DFT results

Compound  Space group  Case  Theory  Lowest of the three local vibrational mode energies of F (host atoms fixed) [meV]  Energy quantum of the second-highest of the three localised fluorine vibrations with the host held fixed [meV]  Highest vibrational mode energy ħω of F (host atoms fixed) [meV]
IrSi  Pnma  F trapped at a vacancy of Ir, F next to 1 Si and 1 Ir  r²SCAN  29  46  55